compound  symmetry  system  theory  remark  result  experiment
Zr2MnCu  Immm  -3% biaxial strain in the (001) plane  SG4  -  density of states within about 0.4 eV of the Fermi energy 0.864 states/eV per atom; ΔE vs. the undeformed cell 18.20 meV atom⁻¹; ⟨σ∥⟩ (tension positive) -5.790 GPa  -
Pd3AuSn2Sb6  R-3  -  DFT (PBEsol)  -  density of states within about 0.4 eV of the Fermi energy 0.453 states/eV per atom  -
Ti2ZrTaW4Si4  Amm2, no. 38  -  r2SCAN meta-GGA  -  density of states within about 0.4 eV of the Fermi energy 0.663 states/eV per atom; G_VRH 121.6 GPa; VRH-averaged elastic modulus E 308.9 GPa; Voigt-Reuss-Hill Poisson ratio ν_VRH 0.270; vL (polycrystal) 5.908 km s⁻¹; isotropic aggregate VS 3.319 km s⁻¹  -
VMnFeMg  P42/mmc  -  DFT (PBEsol)  doubtful  density of states within about 0.4 eV of the Fermi energy 0.759 states/eV per atom; spin polarization near the Fermi level -56.20 %; maximum atom-resolved spin moment 2.119 μ_B; ΔE relative to the F-43m configuration 13.91 meV atom⁻¹  -
YC12  Fm-3m, no. 225  in the unit cell of YB12  HSE06 hybrid DFT  -  density of states within about 0.4 eV of the Fermi energy 0.252 states/eV per atom  -
Be8HfZr3  Fmmm, no. 69  -  r2SCAN-L  -  density of states within about 0.4 eV of the Fermi energy 0.641 states/eV per atom  -
VSeS  Pm, no. 6  non-spin-polarized  v2-sregTM  -  density of states within about 0.4 eV of the Fermi energy 0.689 states/eV per atom  -
Mn3Pt  P-4m2, no. 115  uniaxial [100] strain of -1.6%  DFT (PBEsol)  -  density of states within about 0.4 eV of the Fermi energy 1.077 states/eV per atom; maximum atom-resolved spin moment 2.594 μ_B; ΔE vs. the undeformed cell 1.647 meV atom⁻¹; axial stress under uniaxial loading (tensile positive) -2.573 GPa  unstrained Mn3Pt (phase not stated): ordered moment 3 μB (for Mn, triangular structure, neutron diffraction)
Mn2Fe3Pt3  R3m  at 3 GPa  r2SCAN meta-GGA  -  density of states within about 0.4 eV of the Fermi energy 0.601 states/eV per atom; maximum atom-resolved spin moment 3.746 μ_B  -
Y6TaO12  R-3, no. 148  -  PBEsol+SOC  -  density of states within about 0.4 eV of the Fermi energy 0.550 states/eV per atom  -
La2NiSb  Pnma, no. 62  uniaxial [001] strain of -1%  HSE06 hybrid DFT  -  density of states within about 0.4 eV of the Fermi energy 0.604 states/eV per atom; ΔE vs. the undeformed cell 0.405 meV atom⁻¹; axial stress under uniaxial loading (tensile positive) -0.494 GPa  -
Sr3Pd3Ga2Sn  Cm  -  DFT (PBEsol)  -  density of states within about 0.4 eV of the Fermi energy 0.458 states/eV per atom; ΔE relative to the Amm2 configuration -3.787 meV atom⁻¹  -